Calculated properties

## Cu₂V₂O₇ in C2/m
PBE results
net spin moment: 0.00 μB per atom

## LaTi₂AlO₆ in Pmn2₁
r2SCAN results
net spin moment: 0.20 μB per atom

## VTiO₃ in Pm3̄m, at p = 4 GPa
PBE+U results
net spin moment: 0.60 μB per atom

## CoAgCu in Imm2, at p = 9 GPa
PBEsol results
net spin moment: 0.51 μB per atom

## TiNbO₄ in I4̄m2
PBEsol results
net spin moment: 0.11 μB per atom

## WCr₃O₈ in Pm, biaxial ε_∥ = -1%, (001) plane
PBE results
remark: doubtful: the k-mesh, or the interpolation on it, may be too coarse
net spin moment: 0.62 μB per atom

## TiVO₄ in I4̄m2
PBE results
net spin moment: 0.17 μB per atom

## CoAg₂Cu in P6̄m2, +1% biaxial strain parallel to (0001), zero out-of-plane strain
PBE results
net spin moment: 0.44 μB per atom

## MnCuCd2 in P4/mmm, +2.4% biaxial strain in the (001) plane
PBEsol results
net spin moment: 0.88 μB per atom

## NaMnTaO5 in C2/c
r2SCAN results
net spin moment: 0.38 μB per atom

## Fe2CoNi in P4/mmm, -1.5% biaxial strain in the (001) plane
LDA results
net spin moment: 1.96 μB per atom

## cubic Mn₃Ga in Fm3̄m
r2SCAN results
remark: not the ground state
net spin moment: 2.72 μB per atom
experiment: Mn3Ga (cubic D0_3, Fm-3m): saturation moment per atom 0.133 μB (film, 300 K, on V-buffered MgO, possible atomic disorder)

## Mn₂GaAlGe₂ in P4mm, -2.4% biaxial strain parallel to (110), zero out-of-plane strain
LDA results
net spin moment: 0.50 μB per atom

## goethite (HFeO2) in Pnma, +3% biaxial strain in the (010) plane
PBE results
net spin moment: 0.00 μB per atom

## Fe3Co2Ni in Cmmm
PBE results
net spin moment: 2.02 μB per atom

## Cr7AgO12 in Im-3
PBE+U results
net spin moment: 0.95 μB per atom